amorphous HfO2 with 6.7 OH per nm², reaction O-H* + Y(MeCp)3 → O-Y(MeCp)2* + MeCpH (Y(MeCp)3 = tris(methylcyclopentadienyl)yttrium), 1.19 nm² cell; rev-vdW-DF2//r2SCAN+rVV10 (remark: r2SCAN+rVV10 missed its lab check on barriers; a lower path may exist; crowded by its periodic images; one patch of a glass that a learned potential made); activation barrier (from the adsorbed state): 0.51 eV